{"compound": "bare Ti(0001)", "system": "ordered monolayer of the amine C10H6F17N (R-NH2 → RNH2*, R = 1H,1H,2H,2H-perfluorodecyl), 3.37 molecules per nm², 1 per cell", "method": "rev-vdW-DF2", "remark": "this kind of calculation missed its lab check; r2SCAN+rVV10's magnetism here may be an artefact; such tilts were far too large; without spin, though the layer may be magnetic", "chain tilt angle from the surface normal [deg]": 31}